{"formula": "Cl/α-cristobalite SiO2(101) at a coverage of 4.9 nm⁻²", "case": "etch step (*O)3SiCl + HF(g) + H2O(g) → (*O)2SiClF + *OH + H2O(g) (HF breaking the Si-O back bond, with H2O as the proton's relay), lateral cell size: 1.63 nm²", "xc": "HSE06-D3(BJ)//r2SCAN+rVV10 with a ωB97M-V cluster correction", "remark": "not checked against measurements; a better way to the gas may need less; the product is barely a minimum", "desorption energy of the gas-phase product [eV]": 0.34}